DFT results

When the NiSi$_{2}$ (111)/1L α-In$_{2}$Se$_{3}$ (octahedral In down) contact is calculated with r²SCAN+rVV10 with HSE06 band edges (remark: the sheet didn't stay whole; this method failed a lab check: a barrier's change between two contacts, against spectra), the n-type SBH is -0.368 eV and the p-type SBH is 1.91 eV.
We ran r²SCAN+rVV10 with HSE06 band edges on I$\bar{4}$2m Cu$_{2}$WS$_{4}$ (001) with a Fm$\bar{3}$m NdS (100) overlayer (remark: this method failed a lab check: a barrier's change between two metals on one substrate; 4f levels left out) and found that its n-type SBH is 0.339 eV and its p-type SBH is 1.96 eV.
When Cu (111)/Na$_{2}$O (111) (antifluorite structure) is calculated with r²SCAN+rVV10 with HSE06 band edges, the n-type SBH is 2.54 eV.
We ran r²SCAN with HSE06 band edges on Mo on AlSb(001) (remark: this method failed a lab check: a barrier's change between two contacts on one III–V crystal; this method failed a lab check: a barrier's change between two nitrides or other such compounds on Si or Ge) and found that its n-type SBH is 1.04 eV and its p-type SBH is 0.529 eV.
When Fe on CdS(000-1) is calculated with r²SCAN with HSE06 band edges (remark: this method failed a lab check: a barrier's change between two contacts on one III–V crystal; this method failed a lab check: a barrier's change between two nitrides or other such compounds on Si or Ge), the n-type SBH is 0.315 eV and the p-type SBH is 1.85 eV.
When P6$_{3}$mc AlN (11$\bar{2}$0) with an I4/mmm HfH$_{2}$ (101) overlayer is calculated with r²SCAN+rVV10 with HSE06 band edges (remark: this method failed a lab check: a barrier's change between two metals on one substrate), the n-type SBH is 2.55 eV and the p-type SBH is 3.09 eV.
We ran r²SCAN+rVV10 with HSE06 band edges on P4/mmm TiAl(110) on F-43m GaP(110) (remark: this method failed a lab check: a barrier's change between two metals on one substrate) and found that its n-type SBH is 1.18 eV and its p-type SBH is 1.03 eV.
When R$\bar{3}$m AgScO$_{2}$ (01$\bar{1}$2) with a Fm$\bar{3}$m Au (100) overlayer is calculated with r²SCAN+rVV10 with HSE06 band edges (remark: this method failed a lab check: a barrier's change between two metals on one substrate), the n-type SBH is 1.95 eV and the p-type SBH is 1.57 eV.
We ran r²SCAN+rVV10 with HSE06 band edges on P$\bar{3}$m1 SrMg$_{2}$N$_{2}$ (0001) with a P6/mmm TaB$_{2}$ (0001) overlayer (remark: this method failed a lab check: a barrier's change between two metals on one substrate) and found that its n-type SBH is 2.38 eV and its p-type SBH is 0.563 eV.
We ran r²SCAN+rVV10 with HSE06 band edges on 4H SiC (10$\bar{1}$0) with an I4$_{1}$md NbAs (101) overlayer (remark: this method failed a lab check: a barrier's change between two metals on one substrate) and found that its n-type SBH is 1.36 eV and its p-type SBH is 1.78 eV.
We ran r²SCAN with HSE06 band edges on an In contact to InGaAs$_{2}$ (001) (remark: this method failed a lab check: a barrier's change between two contacts on one III–V crystal; this method failed a lab check: a barrier's change between two nitrides or other such compounds on Si or Ge) and found that its n-type SBH is 0.0947 eV and its p-type SBH is 0.424 eV.
We ran r²SCAN with hybrid band edges on a-Al$_{0.5}$Ta$_{0.5}$O$_{1.45}$N$_{0.36}$ deposited on 4H-SiC (remark: a learned potential made the glass; this method failed a lab check: barrier for electrons) and found that its conduction band offset ΔE$_{c}$ (positive if lower in 4H-SiC) is 0.0110 eV.
When P6$_{3}$/mmc Sc$_{2}$O$_{2}$S (0001) with a Fm$\bar{3}$m HfN (100) overlayer is calculated with r²SCAN+rVV10 with HSE06 band edges (remark: this method failed a lab check: a barrier's change between two metals on one substrate), the n-type SBH is 0.434 eV and the p-type SBH is 2.81 eV.
We ran r²SCAN+rVV10 with HSE06 band edges on Fm$\bar{3}$m CaO (100) with a P6/mmm HfB$_{2}$ (10$\bar{1}$1) overlayer (remark: this method failed a lab check: a barrier's change between two metals on one substrate) and found that its n-type SBH is 2.01 eV and its p-type SBH is 3.31 eV.
When Fm-3m TiC(100) on R-3m CaCN2(11-20), fit 2 is calculated with r²SCAN+rVV10 with HSE06 band edges (remark: this method failed a lab check: a barrier's change between two metals on one substrate), the n-type SBH is 2.65 eV and the p-type SBH is 2.20 eV.
When I4$_{1}$/amd NbBO$_{4}$ (110) with a P6$_{3}$/mmc Os (10$\bar{1}$0) overlayer is calculated with r²SCAN+rVV10 with HSE06 band edges (remark: this method failed a lab check: a barrier's change between two metals on one substrate), the n-type SBH is 0.493 eV and the p-type SBH is 3.81 eV.
When P6$_{3}$/mmc WS$_{2}$ (0001) with a P6$_{3}$/mmc Lu (0001) overlayer is calculated with r²SCAN+rVV10 with HSE06 band edges (remark: this method failed a lab check: a barrier's change between two metals on one substrate), the n-type SBH is 0.548 eV and the p-type SBH is 0.956 eV.
When P4/mmm TiAl(101) on Fm-3m CaO(100) is calculated with r²SCAN+rVV10 with HSE06 band edges (remark: this method failed a lab check: a barrier's change between two metals on one substrate), the n-type SBH is 1.68 eV and the p-type SBH is 3.64 eV.
We ran r²SCAN with HSE06 band edges on a Sb contact to ZnS (110) (remark: this method failed a lab check: a barrier's change between two contacts on one III–V crystal; this method failed a lab check: a barrier's change between two nitrides or other such compounds on Si or Ge) and found that its n-type SBH is 1.39 eV and its p-type SBH is 1.97 eV.
We ran r²SCAN+rVV10 with HSE06 band edges on F$\bar{4}$3m ZnSe (110) with a P6$_{3}$/mmc Cd (10$\bar{1}$0) overlayer (remark: this method failed a lab check: a barrier's change between two metals on one substrate) and found that its n-type SBH is 0.831 eV and its p-type SBH is 1.51 eV.
When I41md TaAs(101) on R-3m CsICl2(11-20) is calculated with r²SCAN+rVV10 with HSE06 band edges (remark: this method failed a lab check: a barrier's change between two metals on one substrate), the n-type SBH is 1.20 eV and the p-type SBH is 2.01 eV.
When P63/mmc Mg(10-10) on Pm-3m RbCaF3(100) is calculated with r²SCAN+rVV10 with HSE06 band edges (remark: this method failed a lab check: a barrier's change between two metals on one substrate), the n-type SBH is 1.47 eV and the p-type SBH is 7.25 eV.
When a Cr contact to BeTe (001) is calculated with r²SCAN with HSE06 band edges (remark: this method failed a lab check: a barrier's change between two contacts on one III–V crystal; this method failed a lab check: a barrier's change between two nitrides or other such compounds on Si or Ge), the n-type SBH is 2.32 eV and the p-type SBH is 0.0872 eV.
When P3$_{1}$21 GeO$_{2}$ (10$\bar{1}$0) with a P$\bar{6}$2m Pd$_{2}$Si (11$\bar{2}$1) overlayer is calculated with r²SCAN+rVV10 with HSE06 band edges (remark: this method failed a lab check: a barrier's change between two metals on one substrate), the n-type SBH is 1.42 eV and the p-type SBH is 4.01 eV.
We ran r²SCAN+rVV10 with HSE06 band edges on P213 CoSi(111) on P63/mmc K3Bi(0001) (remark: this method failed a lab check: a barrier's change between two metals on one substrate) and found that its n-type SBH is -0.647 eV and its p-type SBH is 0.817 eV.
When R3m GeTe (11$\bar{2}$0) with an I4/mcm Mo$_{5}$Si$_{3}$ (101) overlayer is calculated with r²SCAN+rVV10 with HSE06 band edges (remark: this method failed a lab check: a barrier's change between two metals on one substrate), the n-type SBH is 0.844 eV.
We ran r²SCAN+rVV10 with HSE06 band edges on Cr (110)/CaF$_{2}$ (110) (fluorite structure) and found that its n-type SBH is 3.26 eV.
When F$\bar{4}$3m YNiBi (110) with a Cmcm FeAl$_{6}$ (100) overlayer is calculated with r²SCAN+rVV10 with HSE06 band edges (remark: this method failed a lab check: a barrier's change between two metals on one substrate), the n-type SBH is 0.296 eV and the p-type SBH is -0.0765 eV.
When Im-3m Na(100) on Fm-3m RbI(100) is calculated with r²SCAN+rVV10 with HSE06 band edges (remark: this method failed a lab check: a barrier's change between two metals on one substrate), the n-type SBH is 0.577 eV and the p-type SBH is 4.03 eV.
We ran r²SCAN+rVV10 with HSE06 band edges on Pnma PtGe(001) on P4/nmm WO3(001) (remark: this method failed a lab check: a barrier's change between two metals on one substrate) and found that its n-type SBH is -0.514 eV and its p-type SBH is 2.18 eV.
When K on ZnS(001) is calculated with r²SCAN with HSE06 band edges (remark: this method failed a lab check: a barrier's change between two contacts on one III–V crystal; this method failed a lab check: a barrier's change between two nitrides or other such compounds on Si or Ge), the n-type SBH is 0.172 eV and the p-type SBH is 3.19 eV.
When the Au (110)/1L WSi$_{2}$N$_{4}$ contact is calculated with r²SCAN+rVV10 with HSE06 band edges (remark: this method failed a lab check: a barrier's change between two contacts, against spectra), the n-type SBH is 1.30 eV and the p-type SBH is 1.39 eV.